We ran RPBE//r2SCAN+rVV10 on the reaction F(g) → F(surface) on clean p(2×2)-reconstructed Si(100) surface with asymmetric (buckled) dimers after uptake of 8.5 F atoms/nm² (1.18 nm² cell) (remark: r2SCAN+rVV10 missed its lab check on metals; a rebuilt layer, which a real surface needn't reach) and found that its coverage-averaged reaction energy, 0 → this coverage is -5.21 eV.